At the GGA-PBEsol level, HfZrN2F2 (P-4m2, no. 115) shows a lowest Γ-point phonon frequency excluding acoustic modes (imaginary reported as negative) of 108.8 1/cm and an ε_∞ (isotropic average) of 6.439.